According to r2SCAN+rVV10, F$\bar{4}$3m BeTe(100) covered by Fm$\bar{3}$m MgO(100), coincidence cell 2 has a work per unit area to separate the interface into two free surfaces of 1.16 J m⁻², a d$_{min}$ (film–substrate) of 1.56 Å and an interface dipole potential of -3.18 eV. According to r2SCAN+rVV10, P6$_3$/mmc MoTe$_2$(0001) covered by P$\bar{3}$m1 MgI$_2$(0001) has a work per unit area to separate the interface into two free surfaces of 0.222 J m⁻², a d$_{min}$ (film–substrate) of 3.99 Å and an interface dipole potential of -0.135 eV. According to r2SCAN+rVV10, Pnma SrHfO$_3$(010) covered by Im$\bar{3}$m Fe(100) (remark: this method failed a lab check: work of separation) has a work per unit area to separate the interface into two free surfaces of 2.11 J m⁻². According to r2SCAN+rVV10, F$\bar{4}$3m YNiSb(110) covered by F$\bar{4}$3m ZnTe(110) has a work per unit area to separate the interface into two free surfaces of 1.57 J m⁻², a d$_{min}$ (film–substrate) of 2.63 Å and an interface dipole potential of 0.447 eV.